Computed values

When wurtzite Al0.75Sc0.25N with Ga on 16.7% of the cation sites ((0001) film at -1% biaxial strain, one quasi-random Al28Sc12Ga8N48 cell, lowest unconstrained path found for polarization reversal in 48 formula units) is calculated with r²SCAN+rVV10, the transition-state volume per cation is 22.96 Å³, the c/a ratio at the saddle point is 1.625 and the theoretical band gap (at the transition state) is 3.39 eV.
We ran transition-state theory on r²SCAN+rVV10 on the reaction [C4H9O3P]H* + HfCp(NMe2)3 → [C4H9O3P]Hf(C5H5)(NMe2)2* + HNMe2 (HfCp(NMe2)3 = (cyclopentadienyl)tris(dimethylamido)hafnium) at a full inhibitor layer of butylphosphonic acid (bound by BuPO3H2 + OH* → PC4H10O3* + H2O; 3.4 per nm²) on non-crystalline SiO₂ with 4.1 surface OH groups per square nanometer (1.45 nm² cell, gas at 10 Pa) (remark: not checked against measurements; from a constrained structure, not a true saddle; one patch of a glass that a learned potential made; the slab has a lower form; the top may be a constrained point on the way into the layer; with estimated vibrations) and found that its log10 of net reaction events per site per second at 150 °C, disregarding competing reactions is -2.9, its log10 of net reaction events per site per second at 250 °C, disregarding competing reactions is -3.3 and its log10 of net reaction events per site per second at 350 °C, disregarding competing reactions is -3.6.
We ran a mean-field microkinetic model on RPBE//rev-vdW-DF2 (worse than guessing on published processes) on the thermal ALD cycle Ru(tmm)(CO)₃ / purge / H₂ / purge for Ru on Ru(101̄5) (doses: 10 Pa for 2 s then 100 Pa for 10 s, with 5 s purges, tmm: trimethylenemethane) (remark: this model missed its lab check; every site acts as a step edge in the model; the precursor already loosens a ligand as it lands; the model has no sink for the precursor's carbon, so any that stays limits growth; self-limited growth, with solid C favoured) and found that its net growth per cycle of ruthenium at a deposition temperature of 200 °C is 0.41 atoms/nm² and its net growth per cycle of ruthenium at a deposition temperature of 300 °C is 0.25 atoms/nm².
When HCl adsorbed on hydroxylated monoclinic HfO2(001), with 7.6 bridging OH per nm² (coverage 0.95 per nm², reacted: split into Cl (on Hf) and H (on O), 1 Cl-H bond opened) is calculated with RPBE-D3//r²SCAN+rVV10 (remark: not checked against measurements; other products may be lower), the energy of reactive adsorption from the gas phase, negative for exothermic adsorption is -1.23 eV.